Ba3Tm2OsO9 [P-3m1, No. 164] | DFT (r2SCAN) (remark: 4f levels left out) | M_tot (excl. 4f) 2 μB per formula unit | magnetization excluding 4f moments 0.10 T | percentage spin polarisation at EF without 4f moments 100
YNi3Ga2 [P-62m] | DFT (r2SCAN) | optical absorption per unit volume of a small spherical particle in water between 400 and 700 nm 20 μm²/μm³ | optical absorption per unit volume of a small spherical particle in water between 700 and 1350 nm 6.2 μm²/μm³
Y6Cu5 [Immm, No. 71] | DFT (r2SCAN) | optical absorption per unit volume of a small spherical particle in water between 400 and 700 nm 30 μm²/μm³ | optical absorption per unit volume of a small spherical particle in water between 700 and 1350 nm 6.8 μm²/μm³
ordered Hf0.5Zr0.5In [P4/mmm, No. 123] | DFT (r2SCAN) | Im ε_inter at ħω = 3 eV 16 | Im ε_inter at ħω = 5 eV 12
TlAg2CoF8 [P2/m, No. 10] | r²SCAN+U | abs(CQ) for Co 120 MHz | highest-frequency Co NQR line 25.8 MHz
CaCuAuP [P4/nmm, No. 129] | DFT (r2SCAN) | average Bader volume of Ca 13.3 Å3 | average Bader volume of Cu 12.3 Å3 | average Bader volume of Au 25.2 Å3 | average Bader volume of P 24.2 Å3
CsAuPuS3 [Cmcm, No. 63] | r²SCAN+rVV10 | electron DOS mass mde 5.9 m_e | electron effective density of states (Nc) at room temperature 3.6e+20 cm⁻³ | gap to the next-higher conduction band in the same spin channel 0.00 eV | separation between the spin-up and spin-down conduction band minima 1.34 eV | hole effective mass mp* 1.7 m_e | valence band DOS mass 2.0 m_e
Gd4Ni2Zn3 [P2/m, No. 10] | DFT (r2SCAN) | average net Bader charge per Gd atom 1.26 e | average net Bader charge per Ni atom -1.10 e | average net Bader charge per Zn atom -0.94 e